DFT results

SOGGA predicts that CuIrTa (#44) (remark: doubtful: it includes the strain energy of another functional's geometry) has a formation energy of -0.33 eV per atom.
mBEEF gives Cs3SeO4H (#215) a formation energy of -1.34 eV per atom.